Computed values

r2SCAN meta-GGA gives Hf6GeBi2 [P-62m] a K0 of 120 GPa.

r2SCAN meta-GGA gives Ti4InSiC2 [P-6m2] a K0 of 153 GPa.

r²SCAN+rVV10 gives SrYCuTe2Se [Cmcm] a K0 of 50 GPa.

r2SCAN meta-GGA gives Na2CuV2O4F6·2H2O [P21/c] a K0 of 49 GPa.

r2SCAN meta-GGA predicts that Mg2Ta2Ir3 [R-3m] has a K0 of 154 GPa.

r²SCAN+rVV10 predicts that C8H24As6BiN2RbS12 [R-3] has a K0 of 16 GPa.

r2SCAN meta-GGA predicts that GaAl3O6 [R-3] has a K0 of 251 GPa.

r2SCAN meta-GGA predicts that SrCu2Si2 [I4/mmm] has a K0 of 92 GPa.

r2SCAN meta-GGA predicts that WNiRhIr [I-4m2] has a K0 of 317 GPa.

r2SCAN meta-GGA predicts that Hf4RhIr3 [I4/mmm] has a K0 of 189 GPa.

r2SCAN meta-GGA predicts that NaHg2 [P6/mmm] has a K0 of 29 GPa.

r2SCAN meta-GGA predicts that BaIn2O4 [Fd-3m] has a K0 of 121 GPa.

r2SCAN meta-GGA predicts that RhPd3Pt2 [P4/mmm] has a K0 of 212 GPa.

r2SCAN meta-GGA gives Ta2RhIrSn2 [Pm] a K0 of 189 GPa.

r2SCAN meta-GGA gives ScTi3Ru4 [Pmmm] a K0 of 208 GPa.

r2SCAN meta-GGA gives TaW4Ge2Si8 [I4/mmm] a K0 of 217 GPa.